Formula  Symmetry  System  Functional  Remark  Work function [eV]
SrPd4Bi2 intermetallic  -  film with its surfaces parallel to the (001) planes, thickness t ≈ 11 Å (ordered-cell indices), Sn substitution at the outermost Bi sites  HSE03  -  3.95
HfZrAuAg intermetallic  P4mm  (110) surface plane, d_slab = 4.9 Å  SCAN+rVV10  -  4.27
Co2Pd2Ni3 intermetallic  Imm2  (100) surface plane, d_slab = 6.4 Å  LDA  -  4.60
V4MoMn5 intermetallic  P4/mmm  (110) surface plane, d_slab = 4.0 Å  r²SCAN  -  4.65
Co4Pd  R-3m  (10-11) surface, 8.8 Å film  PBEsol  -  4.71
Mg4La5Al intermetallic  P4/mmm  (110) surface plane, d_slab = 8.2 Å  HSE12s  -  3.22
TiPtAu intermetallic  -  film with its surfaces parallel to the (001) planes, around 8 Å in thickness, indices relative to the ordered structure's axes  PBEsol  -  5.15
indium aluminum antimonide (In2AlSb3)  Cm  (010) surface plane, d_slab = 5.8 Å  HSE06  -  4.34
HfZrMoIr intermetallic  F-43m  (110) surface plane, d_slab = 4.6 Å  HSE06  -  4.12
palladium copper germanide (Pd6Cu2Ge)  P-62m  (10-10) surface plane, d_slab = 6.3 Å  r2SCAN+D3(BJ)+SOC  -  4.79
Y3Cu4Zn2 intermetallic  C2/m  (010) surface plane, d_slab = 8.5 Å  HSEsol  -  3.49
scandium indium oxide (Sc4In2O)  I4/mmm  (001) surface plane, d_slab = 15.1 Å  r2SCAN+D3(BJ)-ATM  doubtful  3.56
scandium zirconium oxide (Sc2ZrO)  P63/mmc  (11-20) surface plane, d_slab = 7.9 Å  HSE06  -  3.28
lead manganese oxide (PbMn2O6)  P-31m  (11-20) surface plane, d_slab = 9.8 Å  LDA  not the ground state  6.18
iron titanium silicide (FeTi2Si2)  P4/mbm  (100) surface plane, d_slab = 12.0 Å  BEEF-vdW  -  4.27
Nb4RhPt3 intermetallic  P4/mmm  (110) surface plane, d_slab = 5.9 Å  HSE06  -  4.52
potassium hexabromoiridate  C2/m  (001) surface plane, d_slab = 11.9 Å  r²SCAN  -  5.92
VIr3  Pm-3m  (311) surface, 5.7 Å film  LDA  -  4.74
hafnium cobalt boride (HfCo2B2)  I4/mmm  (100) surface plane, d_slab = 6.8 Å  PBEsol  -  4.67
Sc6AsS5  C2/m  (010) surface, 5.5 Å film  BEEF-vdW  -  3.18
Pt3Pd2Ga intermetallic  C2/m  (010) surface plane, d_slab = 12.5 Å  r²SCAN  -  5.02
Ti2Pt2Pd intermetallic  P4/mbm  (100) surface plane, d_slab = 10.9 Å  r2SCAN+SOC  -  4.32
La2Fe2Al2C  C2/m  (010) surface, 6.3 Å film  HSE06  -  3.71
mcbirneyite (copper(II) orthovanadate)  -  (001) surface plane, d_slab = 12.1 Å  PBEsol  doubtful  6.52